uncovered (110) face of tantalum, surface Ta atom (bonded to H and 10 Ta, and to C of the adsorbate; level with the adsorbate-free surface's top heavy atom; one of 3 alike) beside the adsorbed product of the step AlMe2* → AlMe* + Me* (earlier: AlMe3 monomer dissociates at its bond to Me), adsorbed at an areal density of 0.81/nm²; r2SCAN ΔSCF on r2SCAN+rVV10 geometries (remark: its lab check passed, but had no case like this; the product may have lower forms); Ta 4f7/2 core-level binding energy relative to EF (calibrated against one experimental peak) 22.04 eV; Ta 4f7/2 relative binding energy (substrate line set to zero) 0.47 eV; ΔBE_initial(Ta 4f7/2) vs. substrate peak 0.58 eV; final-state (screening) contribution to the Ta 4f7/2 binding energy shift from the substrate line -0.11 eV
bare θ-TaN(0001), ending in Ta, surface Ta atom (bonded to H and 3 N, and to N and C of the adsorbate; level with the adsorbate-free surface's top heavy atom; one of 2 alike) beside reacted SiMe2(NMe2)2 (split into C4H12NSi (on Ta) and C2H6N (on Ta)), adsorbed at an areal density of 1.12/nm²; r2SCAN ΔSCF on r2SCAN+rVV10 geometries (remark: its lab check passed, but had no case like this; the surface is metastable, as it has a lower form; its calibration, in a metal, may not carry over; other products may be lower); Ta 4f7/2 core-level binding energy relative to EF (calibrated against one experimental peak) 22.93 eV